Computed values

We ran r2SCAN with spin-orbit coupling on CdInSbTe (R3m) and found that its r²SCAN band gap including spin–orbit coupling is 0.23 eV.